Calculated properties

- In3NAsSb (space group Imm2): LDA average DOS within approximately ±0.4 eV of the Fermi level 0.233 states/eV per atom